{"compound": "FeMo₂Pt₉", "space_group": "P4/mmm, No. 123", "method": "GGA-PBEsol", "remark": "doubtful", "transverse speed of sound in a polycrystal [km/s]": 2.428, "elastic Debye temperature [K]": 329.8}
{"compound": "Ti2FePt9", "space_group": "P4/mmm", "method": "GGA-PBEsol", "remark": "not the ground state", "transverse speed of sound in a polycrystal [km/s]": 2.542, "elastic Debye temperature [K]": 345.6}
{"compound": "AlGaS₂Te", "space_group": "P4₃, No. 78", "method": "GGA-PBEsol", "transverse speed of sound in a polycrystal [km/s]": 2.282, "elastic Debye temperature [K]": 256.7}
{"compound": "Mg4Pd3Cu", "space_group": "Cmcm", "method": "PET-MAD-S 1.6 (machine-learned potential)", "transverse speed of sound in a polycrystal [km/s]": 2.108, "elastic Debye temperature [K]": 282.7}
{"compound": "Eu4MgIn3", "space_group": "R-3m", "method": "GGA-PBEsol", "transverse speed of sound in a polycrystal [km/s]": 1.653, "elastic Debye temperature [K]": 178.2}
{"compound": "PdCuAuIn", "space_group": "Pmmm", "method": "GGA-PBEsol", "transverse speed of sound in a polycrystal [km/s]": 1.807, "elastic Debye temperature [K]": 242.2}
{"compound": "F₆HoKNaRb", "space_group": "P4₂/mmc, No. 131", "method": "SevenNet-l3i5 (machine-learned potential)", "transverse speed of sound in a polycrystal [km/s]": 2.259, "elastic Debye temperature [K]": 284.6}
{"compound": "AlCaLaSn", "space_group": "Amm2, No. 38", "system": "fixed CaLaGaSn cell", "method": "r2SCAN meta-GGA", "transverse speed of sound in a polycrystal [km/s]": 2.588, "elastic Debye temperature [K]": 277.5}
{"compound": "Au₆ScZn", "space_group": "Cm, No. 8", "method": "MACE-MPA-0 (machine-learned potential)", "transverse speed of sound in a polycrystal [km/s]": 1.099, "elastic Debye temperature [K]": 142.4}
{"compound": "C₄HfSi₃", "space_group": "P4̄3m, No. 215", "system": "ordered Imm2 structure with 50% unlike-atom pairs", "method": "GFN1-xTB (tight binding)", "transverse speed of sound in a polycrystal [km/s]": 3.809, "elastic Debye temperature [K]": 548.5}
{"compound": "CoMn₂O₆V", "space_group": "R3, No. 146", "method": "GGA-PBEsol", "remark": "doubtful", "transverse speed of sound in a polycrystal [km/s]": 3.554, "elastic Debye temperature [K]": 562.8}
{"compound": "Al₃As₃InSb", "space_group": "P1, No. 1", "method": "r2SCAN meta-GGA", "transverse speed of sound in a polycrystal [km/s]": 2.906, "elastic Debye temperature [K]": 325.8}
{"compound": "PbCrF4", "space_group": "C2/m", "method": "r2SCAN meta-GGA", "transverse speed of sound in a polycrystal [km/s]": 1.911, "elastic Debye temperature [K]": 255.1}
{"compound": "SrBaO4", "space_group": "C2/m", "method": "r2SCAN meta-GGA", "transverse speed of sound in a polycrystal [km/s]": 2.882, "elastic Debye temperature [K]": 384.7}
{"compound": "Co₈Ni", "space_group": "I4/mmm, No. 139", "method": "GGA-PBEsol", "transverse speed of sound in a polycrystal [km/s]": 3.503, "elastic Debye temperature [K]": 533.3}
{"compound": "CdHg₂Se₂Te₃Zn₂", "space_group": "P1, No. 1", "system": "ordered P1 structure with 59% unlike-atom pairs", "method": "PET-OMAD-S (machine-learned potential)", "transverse speed of sound in a polycrystal [km/s]": 1.581, "elastic Debye temperature [K]": 171.4}